DFT results

Crystal, Symmetry, Method, Cell volume per atom [A^3/atom]
monoclinic Ta-Mn-Nb-Ni compound Ta₂Mn₂NbNi, C2/m, DFT-HSE06, 14.1